Crystal, Case, Method, Remark, Result
a-InGaZnO (In:Ga:Zn = 1:1:4), metal with a share of the trapped electrons at an O vacancy holding one H (charge -1; with two electrons trapped on metals), HSE06 ΔSCF on r2SCAN geometries, "not checked against measurements; a learned potential made the glass; without the cell's charged background, about 0.2 eV higher per unit of positive charge; some sites may ionize in a larger cell; some sites include a lasting rearrangement of the glass; most sites are probably less stable than at charge +1", Ga 2p core-level shift (CLS) averaged over 7 Ga sites and referenced to the mean Ga binding energy in the defect-free film -0.57 eV; lowest Ga 2p binding energy shift among 7 Ga sites with respect to the Ga average in the defect-free film -1.36 eV; ΔBE(Ga 2p) relative to the Ga mean in the defect-free film (max of 7 Ga sites) 0.07 eV
reaction Ir(MeCp)(cod)* → Ir(MeCp)* + cod* on Ir(211) precovered with 7.7 O per nm², "1.82 nm² cell, cod: 1,5-cyclooctadiene", RPBE//rev-vdW-DF2, DFT didn't follow the whole path; it binds differently on the clean surface; the clean surface's value is doubtful, "ΔE_a,app (covered − clean), with gas-phase reference states 0.81 eV"